DFT results

* YGa2Al2 in I4/mmm: r2SCAN ΔHf -0.44 eV atom⁻¹
* Li3SbSe3 in Pna21: r2SCAN+rVV10 ΔHf -1.01 eV atom⁻¹